Compound  Symmetry  Method  Result
MnPtCuGa  F-43m  r²SCAN  Ga 4s electron count per atom (filled states) 1.3; occupied Ga 4s band center relative to the Fermi level -7.64 eV; Ga 4p electron count per atom (filled states) 2.7; occupied Ga 4p band center relative to the Fermi level -4.10 eV
Ag3CuCl8  C2/m  r²SCAN+U+rVV10  Ag 4d electron count per atom (filled states) 9.5; DOS-weighted average of E − E_VBM over occupied Ag 4d states -3.32 eV; Cu 3d electron count per atom (filled states) 9.3; DOS-weighted average of E − E_VBM over occupied Cu 3d states -3.84 eV; Cl 3p electron count per atom (filled states) 5.4; DOS-weighted average of E − E_VBM over occupied Cl 3p states -2.60 eV
WFe6Al5  Cmmm  r²SCAN  W 5d electron count per atom (filled states) 5.0; occupied W 5d band center relative to the Fermi level -3.40 eV; Fe 3d electron count per atom (filled states) 7.0; occupied Fe 3d band center relative to the Fermi level -2.04 eV; Al 3p electron count per atom (filled states) 2.4; occupied Al 3p band center relative to the Fermi level -4.04 eV
Y3ScAu4  P4/mmm  r²SCAN  Y 4d electron count per atom (filled states) 2.1; occupied Y 4d band center relative to the Fermi level -2.63 eV; Sc 3d electron count per atom (filled states) 1.8; occupied Sc 3d band center relative to the Fermi level -2.36 eV; Au 5d electron count per atom (filled states) 9.6; occupied Au 5d band center relative to the Fermi level -5.08 eV
CsNiFe2Cl8  C2/m  r²SCAN+U+rVV10  Cl 3p electron count per atom (filled states) 5.6; occupied Cl 3p band center relative to the Fermi level -3.07 eV
Cu8O8(NO3)  Fmm2  r²SCAN  Cu 3d electron count per atom (filled states) 9.2; occupied Cu 3d band center relative to the Fermi level -2.93 eV; N 2p electron count per atom (filled states) 1.8; occupied N 2p band center relative to the Fermi level -10.19 eV; O 2p electron count per atom (filled states) 4.9; occupied O 2p band center relative to the Fermi level -4.53 eV
La6Ag3Ga  P2_1/m  r²SCAN  La 5d electron count per atom (filled states) 2.3; occupied La 5d band center relative to the Fermi level -1.37 eV; La 4f electron count per atom (filled states) 0.1; occupied La 4f band center relative to the Fermi level -1.15 eV; Ag 4d electron count per atom (filled states) 9.7; occupied Ag 4d band center relative to the Fermi level -5.16 eV
Ba2Bi3  Immm  r²SCAN+rVV10  Ba 5p electron count per atom (filled states) 6.0; occupied Ba 5p band center relative to the Fermi level -13.89 eV; Bi 6s electron count per atom (filled states) 1.9; occupied Bi 6s band center relative to the Fermi level -10.47 eV; Bi 6p electron count per atom (filled states) 4.0; occupied Bi 6p band center relative to the Fermi level -1.98 eV
Hf3Ti2Ge3  P6_3/mcm  r²SCAN  Ge 4p electron count per atom (filled states) 3.1; occupied Ge 4p band center relative to the Fermi level -3.26 eV
Ca2Ni5Ga4  Fmmm  r²SCAN  Ni 3d electron count per atom (filled states) 8.9; occupied Ni 3d band center relative to the Fermi level -1.90 eV; Ga 4s electron count per atom (filled states) 1.3; occupied Ga 4s band center relative to the Fermi level -6.82 eV; Ga 4p electron count per atom (filled states) 2.6; occupied Ga 4p band center relative to the Fermi level -3.14 eV
HfNi2P2  P-3m1  r²SCAN  Hf 5d electron count per atom (filled states) 3.2; occupied Hf 5d band center relative to the Fermi level -3.47 eV; Ni 3d electron count per atom (filled states) 8.8; occupied Ni 3d band center relative to the Fermi level -2.57 eV; P 3p electron count per atom (filled states) 3.9; occupied P 3p band center relative to the Fermi level -4.81 eV
Hf4Rh5In  P4/mmm  r²SCAN  In 5p electron count per atom (filled states) 2.1; occupied In 5p band center relative to the Fermi level -4.02 eV
Pb2SmAl3O8  Pn-3m  r²SCAN  Pb 6s electron count per atom (filled states) 1.8; DOS-weighted average of E − E_VBM over occupied Pb 6s states -5.40 eV; Pb 6p electron count per atom (filled states) 1.0; DOS-weighted average of E − E_VBM over occupied Pb 6p states -2.25 eV; Sm 5d electron count per atom (filled states) 1.1; DOS-weighted average of E − E_VBM over occupied Sm 5d states -2.33 eV
Zr3SnC  Cmcm  r²SCAN  C 2p electron count per atom (filled states) 3.3; occupied C 2p band center relative to the Fermi level -3.18 eV
Sr6AlIr2O12  C2/m  r²SCAN  Al 3p electron count per atom (filled states) 0.6; occupied Al 3p band center relative to the Fermi level -5.24 eV; Ir 5d electron count per atom (filled states) 6.5; occupied Ir 5d band center relative to the Fermi level -4.50 eV; O 2p electron count per atom (filled states) 5.2; occupied O 2p band center relative to the Fermi level -3.64 eV
Ba8Hf3Sb4O24  I4/mmm  r²SCAN  Ba 5p electron count per atom (filled states) 5.9; DOS-weighted average of E − E_VBM over occupied Ba 5p states -10.32 eV; Hf 5d electron count per atom (filled states) 1.8; DOS-weighted average of E − E_VBM over occupied Hf 5d states -3.11 eV; Sb 5s electron count per atom (filled states) 0.7; DOS-weighted average of E − E_VBM over occupied Sb 5s states -7.54 eV